Computed values

r2SCAN on HSE06 geometries gives substitutional P on the Si site next to a H interstitial (P(Si)–H(i)) in alpha-quartz silica (P3221) (charge -1, spin 1/2, about C1 symmetry, nucleus: Si with 4 O at 1.59 to 1.63 Å, 2.97 Å from the atom with the most spin) (remark: this charge is never the stable one) a net spin within the atom's Voronoi cell of 0.009 electrons.